Simulation summary

Crystal & Space group & System & Theory & Formation energy [eV] \\
\hline
Zn$_5$CdTe$_6$ & P3m1 & V$_{\mathrm{Te}}^{0}$ (site 5 of 6), 36 atoms per supercell, pure elements as reference & r2SCAN meta-GGA & 3.36 \\